TiCr5 in C2/m was studied in OFR2, where its volume equals 11.8 Å³ per atom.

antiperovskite La3InO (1.5 GPa) was studied in r2SCAN+SOC, where its volume equals 25.8 Å³ per atom.